Calculated properties

Within optB88-vdW, NbS2 (P-3m1) is found to have a minimum optical phonon frequency ω_min at the Γ point (imaginary modes negative) of 208.0 cm-1.

Within vdW-DF-cx, ScAl3O6 (Cm) ((100) in-plane biaxial strain of +3.6%) is found to have a computed band gap of 4.01 eV.

Na3SbO4 (P-43n) (-1% biaxial strain in the (111) plane) was studied in DFT-r2SCAN, where its hole effective mass (harmonic mean over directions) equals 3.108 m_0.

Within DFT (LDA), CsKO (F-43m) is found to have an electron band mass of 0.35 m_0.

TaCrC2 (R-3m) was studied in MACE-MPA-0 (machine-learned potential), where its enthalpy of formation equals -0.25 eV/atom.

Within DFT-PBE, ordered LiAlSi0.5Ge1.5O6 (P1) is found to have an enthalpy of formation of -2.26 eV/atom.

HfTiCN (R3m) (in the HfZrCN lattice) was studied in DFT-r2SCAN, where its computed band gap equals 0.00 eV.

MgInAlO4 (R3m) (uniaxial strain ε = -1% along [1-100]) was studied in MACE-MPA-0 (machine-learned potential), where its V/N equals 11.5 A^3/atom.

ordered Cd0.75Zn0.25S0.75Se0.25 (P3m1) was studied in PET-OMat-S (machine-learned potential), where its elastic constant C44 equals 16.68 GPa, its VRH Poisson's ratio equals 0.342, its longitudinal sound velocity v_l (polycrystalline) equals 4.086 km/s, its transverse acoustic velocity v_T in polycrystalline form equals 2.003 km/s and its elastic Debye temperature θ_D equals 227.4 K.

GaScO3 (R32) was studied in SevenNet-0 (machine-learned potential), where its enthalpy of formation equals -2.68 eV/atom.

Within HSEsol, LaAgTa2O7 (I-4m2) (ε = -3% along [110], all other strain components zero) is found to have a computed band gap of 2.53 eV.

Within r2SCAN+D3(BJ), GaB5N4P2 (P3m1) is found to have a DOS within ~0.4 eV of E_F of 0.181 states/eV per atom.

Within LDA+U, Pb2ZrTiO6 (Cm) is found to have an electron band mass of 0.34 m_0.

Within DFT-PBEsol, ordered Mg0.5Zn0.5S0.5Se0.5 (R3m) is found to have an enthalpy of formation of -1.03 eV/atom.

Within DFT-PBE, HgTe (P63/mmc) (remark: doubtful) is found to have a DOS within ~0.2 eV of E_F of 0.370 states/eV per atom.

Within DFT-PBEsol, ordered Ge0.625Si0.375 (Cm) (uniaxial strain ε = +1.5% along [100]) is found to have a V/N of 22.0 A^3/atom.

VHfS4 (C2/m) was studied in DFT (LDA), where its DOS within ~0.2 eV of E_F equals 0.608 states/eV per atom and its maximum site-projected spin moment equals 0.000 μB.

Ti2NbTa2C5 (C2/m) ((100) in-plane biaxial strain of +0.75%) was studied in SevenNet-0 (machine-learned potential), where its energy difference ΔE with respect to the unstrained lattice equals 1.668 meV/atom and its average in-plane stress (tensile positive) equals 3.249 GPa.

BaIn2Si2 (P4mm) was studied in PET-OMat-S (machine-learned potential) (remark: without LO-TO splitting), where its top zone-centre optical mode equals 266 cm-1.

Within DFT (LDA), Fe2CoNi (P4/mmm) is found to have a DOS within ~0.2 eV of E_F of 1.158 states/eV per atom, a mean magnitude of the group velocity on the Fermi surface of 2.549 10⁵ m/s, a degree of spin polarisation around E_F of -74.09 % and a maximum site-projected spin moment of 2.809 μB.

Within PBE+D3(BJ), SeS2 (C2) ((010) in-plane biaxial strain of -1%) (remark: without LO-TO splitting) is found to have a top zone-centre optical mode of 437 cm-1.

TiV2NbO8 (Pmmm) was studied in AM05+U, where its net spin moment equals 0.23 Bohr magnetons per atom.

Within DFT (LDA), AgInAsCl (P3m1) (+1% biaxial strain in the (0001) plane) is found to have an energy difference ΔE with respect to the unstrained lattice of 1.437 meV/atom and an average in-plane stress (tensile positive) of 0.860 GPa.

CoPd (P-6m2) was studied in DFT-PBEsol, where its crystal density equals 10.75 g/cm3, its mean nearest-neighbour distance equals 2.596 angstrom, its unit cell dimension a equals 2.652 angstrom, its c lattice constant equals 4.194 angstrom and its average distance from the Pd site to its 12 nearest neighbors equals 2.624 angstrom.